First-principles data

| formula | symmetry | method | result |
|---|---|---|---|
| beta-magnesium silicide | - | the study of doping limits (r2SCAN, against HSE06's band edges) | n-type dopability limit below the conduction-band minimum (CBM) -0.672 eV; p-type doping limit above the VBM -0.31 eV |
| As₄GeSnZn₂ | I-4 | the study of doping limits (r2SCAN, against HSE06's band edges) | n-type dopability limit below the conduction-band minimum (CBM) -0.13 eV; p-type doping limit above the VBM -0.28 eV; lower of the n-type and p-type doping limits -0.28 eV |